First-principles data

Within HSE06, a zinc divacancy (V_Zn–V_Zn) in cubic zinc selenide (lowest-energy configuration for each charge state) (remark: not checked against measurements) is found to have a relaxation volume for q = -2, EF at the VBM of -12.6 Å³, a defect relaxation volume in charge state -2 at EF = E_CBM of -35.7 Å³, a minimum dE_f/dε over defect orientations for biaxial tensile strain in the (001) plane, q = -2, EF at the VBM of 11 meV/%, a maximum dE_f/dε over defect orientations for biaxial tensile strain in the (001) plane, q = -2, EF at the VBM of 102 meV/%, a strain sensitivity of the defect formation energy under [110] uniaxial tensile stress, signed minimum over orientations (q = -2, Fermi level at VBM) of 0 meV/% and an upper limit over orientations of the formation energy vs. tensile strain slope, uniaxial stress along [110], charge -2, Fermi energy at the valence band edge of 81 meV/%.

Within PBEsol, interstitial Mn in cubic Y2O3 [Ia-3] (in the lowest form on its migration path) (remark: a rival form or path lies close; not checked against measurements) is found to have a relaxation volume for q = +2, EF at the VBM of 11.8 Å³ and a defect relaxation volume in charge state +2 at EF = E_CBM of 20.0 Å³.

Within DD-r2SCAN, the Y-B pair (Y_Al–B_Al) in wurtzite aluminum nitride (lowest-energy configuration for each charge state) (remark: not checked against measurements) is found to have a relaxation volume for q = +1, EF at the VBM of 8.4 Å³, a defect relaxation volume in charge state +1 at EF = E_CBM of 15.5 Å³, a gradient of formation energy against tensile biaxial strain, (001) plane, charge +1, p-type limit (EF at VBM) of -147 meV/%, a strain sensitivity of the defect formation energy under [100] uniaxial tensile stress, signed minimum over orientations (q = +1, Fermi level at VBM) of -97 meV/% and an upper limit over orientations of the formation energy vs. tensile strain slope, uniaxial stress along [100], charge +1, Fermi energy at the valence band edge of 36 meV/%.

Within HSE06, Al on Sc's site next to a vacancy of O in cubic Sc2O3 [Ia-3] (in its lowest form at each charge) (remark: not checked against measurements) is found to have a relaxation volume for q = +2, EF at the VBM of -5.0 Å³, a defect relaxation volume in charge state +2 at EF = E_CBM of -2.4 Å³, a minimum dE_f/dε over defect orientations for biaxial tensile strain in the (001) plane, q = +2, EF at the VBM of 52 meV/%, a maximum dE_f/dε over defect orientations for biaxial tensile strain in the (001) plane, q = +2, EF at the VBM of 74 meV/%, a strain sensitivity of the defect formation energy under [110] uniaxial tensile stress, signed minimum over orientations (q = +2, Fermi level at VBM) of -25 meV/% and an upper limit over orientations of the formation energy vs. tensile strain slope, uniaxial stress along [110], charge +2, Fermi energy at the valence band edge of 76 meV/%.

Cr at a substitutional site (Cr_C) in cubic diamond (carbon) (lowest-energy configuration for each charge state) was studied in r2SCAN, where its V_rel (q = 0) equals 10.0 Å³, its biaxial strain coefficient of the formation energy, (001) plane, tensile strain positive, charge state q = 0 equals -503 meV/% and its strain derivative of the defect formation energy under uniaxial tension along [110], charge state 0 equals -248 meV/%.

Within r2SCAN, a C interstitial (C_i) in corundum (alumina) (lowest-energy configuration for each charge state) (remark: a doubtful state; not checked against measurements) is found to have a relaxation volume for q = -1, EF at the VBM of 12.8 Å³ and a defect relaxation volume in charge state -1 at EF = E_CBM of 4.9 Å³.

Within r2SCAN, the vacancy-Zn pair (V_O–Zn_Ga) in β-gallium oxide (lowest-energy configuration for each charge state) (remark: not checked against measurements) is found to have a relaxation volume for q = -1, EF at the VBM of -0.3 Å³, a defect relaxation volume in charge state -1 at EF = E_CBM of -7.5 Å³, a gradient of formation energy against tensile biaxial strain, (001) plane, charge -1, p-type limit (EF at VBM) of 49 meV/% and a ∂E_form/∂ε for [100] uniaxial loading with free lateral relaxation, tensile strain positive, charge -1, Fermi energy at the VBM of -40 meV/%.

Ni on the Ga site (Ni_Ga) in zincblende gallium arsenide [F-43m, no. 216] (lowest-energy configuration for each charge state) was studied in DD-r2SCAN, where its V_rel (q = 0) equals -6.3 Å³, its biaxial strain coefficient of the formation energy, (001) plane, tensile strain positive, charge state q = 0 equals 34 meV/%, its rate of change of the formation energy with uniaxial-stress tensile strain along [110], q = 0, lowest value over orientations equals 17 meV/% and its highest slope of formation energy vs. tensile strain among defect orientations, uniaxial stress along [110], charge 0 equals 17 meV/%.